First-principles data

* MgB₄ [Pnma]: PBEsol, with HSE06's band energies acoustic phonon contribution to electron resistivity (to the nearest 5%) 5 %, electron transport relaxation time τ_e 28 fs, electron mobility μ_e along the most favorable axis, from full electron–phonon matrix elements 170 cm² V⁻¹ s⁻¹, thermopower magnitude at an electron density of 10¹⁸ cm⁻³ from the same model 520 μV/K, n-type density-of-states effective mass from HSE06 bands 1.78 m_0, product of the electron mobility and the 3/2 power of the relative DOS effective mass 220 cm² V⁻¹ s⁻¹
* Sn₄Ba₂Te₅S [P-3m1], carriers: both: PBEsol, with HSE06's band energies acoustic phonon contribution to electron resistivity (to the nearest 5%) 0.00 %, n-type density-of-states effective mass from HSE06 bands 0.28 m_0, μ_h (best axis, full matrix elements) 430 cm² V⁻¹ s⁻¹, basal-plane hole mobility (tetragonal, trigonal or hexagonal crystal) 430 cm² V⁻¹ s⁻¹, hole mobility parallel to the c axis of a uniaxial crystal 18 cm² V⁻¹ s⁻¹, hole mobility weighted by the density-of-states effective mass to the power 3/2 33 cm² V⁻¹ s⁻¹
* BiLaO₃ [R-3], carriers: electrons: PBEsol, with HSE06's band energies acoustic phonon contribution to electron resistivity (to the nearest 5%) 10 %, n-type density-of-states effective mass from HSE06 bands 2.07 m_0
* SnCaN₂ [R-3m], carriers: electrons: PBEsol, with HSE06's band energies acoustic phonon contribution to electron resistivity (to the nearest 5%) 5 %, n-type density-of-states effective mass from HSE06 bands 0.21 m_0
* Cd₂P₂Se₆ [R-3]: PBEsol, with HSE06's band energies acoustic phonon contribution to electron resistivity (to the nearest 5%) 0.00 %, electron transport relaxation time τ_e 28 fs, electron mobility μ_e along the most favorable axis, from full electron–phonon matrix elements 290 cm² V⁻¹ s⁻¹, thermopower magnitude at an electron density of 10¹⁸ cm⁻³ from the same model 320 μV/K, n-type density-of-states effective mass from HSE06 bands 0.27 m_0, in-plane electron mobility (ab plane) 290 cm² V⁻¹ s⁻¹
* AgCdZnAlTe4 [I-4], carriers: electrons: PBEsol, with HSE06's band energies acoustic phonon contribution to electron resistivity (to the nearest 5%) 0.00 %, n-type density-of-states effective mass from HSE06 bands 0.13 m_0
* SnIn₂ZnP₄ [I-42m]: PBEsol, with HSE06's band energies acoustic phonon contribution to electron resistivity (to the nearest 5%) 0.00 %, electron transport relaxation time τ_e 280 fs, electron mobility μ_e along the most favorable axis, from full electron–phonon matrix elements 4600 cm² V⁻¹ s⁻¹, thermopower magnitude at an electron density of 10¹⁸ cm⁻³ from the same model 160 μV/K, n-type density-of-states effective mass from HSE06 bands 0.10 m_0, electron mobility perpendicular to the c axis in a tetragonal, trigonal or hexagonal crystal 4600 cm² V⁻¹ s⁻¹
* InAlO3 [R3c], carriers: electrons: PBEsol, with HSE06's band energies acoustic phonon contribution to electron resistivity (to the nearest 5%) 15 %, n-type density-of-states effective mass from HSE06 bands 0.32 m_0
* CdI2-type ZrSe₂: PBEsol, with HSE06's band energies acoustic phonon contribution to electron resistivity (to the nearest 5%) 5 %, electron transport relaxation time τ_e 15 fs, electron mobility μ_e along the most favorable axis, from full electron–phonon matrix elements 64 cm² V⁻¹ s⁻¹, thermopower magnitude at an electron density of 10¹⁸ cm⁻³ from the same model 500 μV/K, n-type density-of-states effective mass from HSE06 bands 1.46 m_0, electron mobility perpendicular to the c axis in a tetragonal, trigonal or hexagonal crystal 64 cm² V⁻¹ s⁻¹
* AlZnHgCuS₄ [I-4], carriers: electrons: PBEsol, with HSE06's band energies acoustic phonon contribution to electron resistivity (to the nearest 5%) 5 %, n-type density-of-states effective mass from HSE06 bands 0.21 m_0
* BiLuO₃ [R-3], carriers: electrons: PBEsol, with HSE06's band energies acoustic phonon contribution to electron resistivity (to the nearest 5%) 5 %, n-type density-of-states effective mass from HSE06 bands 1.05 m_0
* AlGaIn₂Se₄ [P3m1], carriers: electrons: PBEsol, with HSE06's band energies acoustic phonon contribution to electron resistivity (to the nearest 5%) 20 %, n-type density-of-states effective mass from HSE06 bands 0.17 m_0
* BeZn₂HgSe₄ [I-4], carriers: electrons: PBEsol, with HSE06's band energies acoustic phonon contribution to electron resistivity (to the nearest 5%) 0.00 %, n-type density-of-states effective mass from HSE06 bands 0.14 m_0
* AlGaCu₂Se₄ [I-4], carriers: electrons: PBEsol, with HSE06's band energies acoustic phonon contribution to electron resistivity (to the nearest 5%) 0.00 %, n-type density-of-states effective mass from HSE06 bands 0.15 m_0
* AlIn₃O₆ [R-3], carriers: electrons: PBEsol, with HSE06's band energies acoustic phonon contribution to electron resistivity (to the nearest 5%) 0.00 %, n-type density-of-states effective mass from HSE06 bands 0.26 m_0
* tetragonal AgI [P4/nmm], carriers: both: PBEsol, with HSE06's band energies acoustic phonon contribution to electron resistivity (to the nearest 5%) 0.00 %, n-type density-of-states effective mass from HSE06 bands 0.24 m_0, μ_h (best axis, full matrix elements) 47 cm² V⁻¹ s⁻¹, basal-plane hole mobility (tetragonal, trigonal or hexagonal crystal) 47 cm² V⁻¹ s⁻¹, hole mobility parallel to the c axis of a uniaxial crystal 44 cm² V⁻¹ s⁻¹, hole mobility weighted by the density-of-states effective mass to the power 3/2 14 cm² V⁻¹ s⁻¹
* AlGaSb₂ [P-4m2], carriers: electrons: PBEsol, with HSE06's band energies acoustic phonon contribution to electron resistivity (to the nearest 5%) 25 %, n-type density-of-states effective mass from HSE06 bands 0.39 m_0
* Al₂CuAgS₄ [I-42m]: PBEsol, with HSE06's band energies acoustic phonon contribution to electron resistivity (to the nearest 5%) 5 %, electron transport relaxation time τ_e 71 fs, electron mobility μ_e along the most favorable axis, from full electron–phonon matrix elements 500 cm² V⁻¹ s⁻¹, thermopower magnitude at an electron density of 10¹⁸ cm⁻³ from the same model 270 μV/K, n-type density-of-states effective mass from HSE06 bands 0.25 m_0, electron mobility perpendicular to the c axis in a tetragonal, trigonal or hexagonal crystal 500 cm² V⁻¹ s⁻¹
* BiTmO₃ [R3c]: PBEsol, with HSE06's band energies acoustic phonon contribution to electron resistivity (to the nearest 5%) 30 %, electron transport relaxation time τ_e 10 fs, electron mobility μ_e along the most favorable axis, from full electron–phonon matrix elements 29 cm² V⁻¹ s⁻¹, thermopower magnitude at an electron density of 10¹⁸ cm⁻³ from the same model 490 μV/K, n-type density-of-states effective mass from HSE06 bands 1.38 m_0, electron mobility perpendicular to the c axis in a tetragonal, trigonal or hexagonal crystal 26 cm² V⁻¹ s⁻¹
* AlGaIn₂P₄ [I-42m], carriers: electrons: PBEsol, with HSE06's band energies acoustic phonon contribution to electron resistivity (to the nearest 5%) 5 %, n-type density-of-states effective mass from HSE06 bands 0.20 m_0